| Compound | Space group | Theory | Cd$_2$Zn$_3$S$_2$Se$_3$–Cd$_2$Zn$_3$Te$_2$Se$_3$ mixing energy (R3m endmembers as reference) [meV per atom] |
|---|---|---|---|
| Zn$_6$Cd$_4$Te$_3$SSe$_6$ | Pm, No. 6 | PBEsol | 11.63 |